Simulation summary

InCu$_3$ (#139) | PBEsol | formation energy per atom: 0.02 eV per atom
Mo$_4$Nb (#166) | HSE06 | formation energy per atom: -0.08 eV per atom